Computed values

reaction Ti(N(CH3)2)2Cl* + Al(CH3)2Cl2* → Ti(N(CH3)2)2(CH3)Cl* + Al(CH3)Cl2* on Al-terminated Al3Ti(110) | rev-vdW-DF2 (remark: this method missed its lab check; only an estimate, as no saddle converged) | transition-state energy relative to the separately adsorbed reactants 1.37 eV
the reaction CH2* + O* → CH* + OH* on Ir(211) | RPBE//rev-vdW-DF2 (remark: not checked against measurements) | reaction energy relative to isolated adsorbed species, without coadsorbate interactions 0.00 eV
freestanding (100)-oriented cubic Fm-3m ZrO2 thin film with a thickness of 6 cation layers, bare, held to its symmetry | PBEsol on r²SCAN+rVV10 geometries (remark: not checked against measurements) | energy of the uncleaved crystal above the bulk monoclinic phase (space group P21/c) 143.3 meV per cation
N-doped monoclinic Hf0.5Zr0.5O2 (P21/c) with N on 3.12% of anion sites and charge-compensating vacancies on 1.56% of O sites, clamped to the polar phase's (001) plane at +2% biaxial strain, in its own lowest orientation, one quasi-random Hf16Zr16O61N2 cell | r²SCAN+rVV10 | effective coordination of Hf atoms 6.6 | average length of bonds to Hf 2.124 angstrom | effective coordination of Zr atoms 6.6 | average length of bonds to Zr 2.141 angstrom | effective coordination of O atoms 3.4 | average length of bonds to O 2.134 angstrom
polar orthorhombic (Pca21) Hf0.5Zr0.5O2 with Ce on 6.25% of the cation sites, (001) film at +2% biaxial strain, one quasi-random Hf15Zr15Ce2O64 cell, uniform polarization reversal with the polar and spacer layers swapping roles | DFT-LDA (remark: not checked against measurements) | ferroelectric switching barrier 24.6 meV per formula unit | energy of the polarization-reversed state with respect to the starting state, for a fixed dopant arrangement -0.2 meV per formula unit | ferroelectric polarization Ps along c, half of the total reversal 2P_s 47.8 μC/cm²
Si0.5Ge0.5(100)-(2×1), with one H on each dimer atom, etch step (*Ge)2(*GeH)SiH + H2O(g) → (*Ge)2SiH(OH) + *GeH2 (H2O breaking the Si-Ge dimer bond), at a site where one Si atom starts bonded to H at 1.49, Ge at 2.38, Ge at 2.39, Ge at 2.44 Å, 1.22 nm² cell | r²SCAN+rVV10 (remark: one random arrangement of the alloy) | r(Si-O) at the TS, bond formed 1.93 angstrom | r(Ge-H) at the TS, bond formed 2.33 angstrom | O-H separation at the saddle point (bond broken in the reaction) 1.00 angstrom | Si-Ge separation at the saddle point (bond broken in the reaction) 3.05 angstrom | lower-bound estimate of the imaginary harmonic frequency at the transition state 195 1/cm
the gas-phase protolysis NbI5 + HCOOH → Nb(HCOO)I4 + HI | ωB97M-V//ωB97X-D3(BJ) | Eckart tunneling correction factor for the highest transition state at 100 °C 1 | Eckart tunneling correction factor for the highest transition state at 200 °C 1 | Eckart tunneling correction factor for the highest transition state at 300 °C 1 | Eckart tunneling correction factor for the highest transition state at 400 °C 1
adsorbed B2H6 on a dried amorphous SiO2 surface having strained, exposed Si atoms and 1.4 free OH groups per nm², coverage 0.69 per nm², intact | rev-vdW-DF2//r²SCAN+rVV10 (remark: the same calculation in r2SCAN+rVV10 missed its lab check; one small patch, and a learned potential made the glass; the surface is metastable, as it has a lower form) | adsorbate binding energy Eb (more negative = stronger binding) -0.39 eV
magnesium- and zirconium-codoped wurtzite GaN, with 8.33% and 8.33% of cation sites occupied, respectively, (0001) film at -2% biaxial strain, one quasi-random Ga40Mg4Zr4N48 cell, single domain | GGA-PBEsol (remark: not checked against measurements) | elastic stiffness C11 327 GPa | elastic stiffness C12 153 GPa | elastic stiffness C13 111 GPa | elastic stiffness C33 341 GPa | elastic stiffness C44 73 GPa
Mo(321): cyclo[CH2CH2CH2CH2CH2CH]* → cyclo[CH2CH2CH2CH2CHCH]* + H* | non-spin-polarized r²SCAN+rVV10//rev-vdW-DF2 in VASP (remark: the same calculation in rev-vdW-DF2 missed its lab check; these minima needn't be the lowest) | forward energy barrier measured from the nearest reactant-side minimum along the reaction path 0.123 eV | reverse activation energy relative to the adjacent product-side local minimum 0.237 eV
diamond-cubic germanium (Fd-3m), P interstitial, charge +1, no free-carrier scattering, 1e20 defects/cm³, 300 K, relaxation-time approximation | HSE06 (partly with r²SCAN force constants) + T-matrix and Boltzmann transport (remark: the same calculation in r2SCAN missed its lab check on dopants that give free carriers; from a small supercell, whose images affect the defect strongly) | frequency below which phonons contribute 50% of κL 2.0 THz | phonon mean free path at 50% cumulative thermal conductivity 63 nm
hydroxylated wurtzite ZnO(0001) (5.6 bridging OH/nm²), reaction HfCl4 → HfCl3* + Cl*, 1.08 nm² cell | rev-vdW-DF2//r²SCAN+rVV10 (remark: r2SCAN+rVV10 missed its lab check on barriers; includes a rearrangement of the surface; the polar slab has an unscreened field) | barrier height measured from the adsorbed state 0.48 eV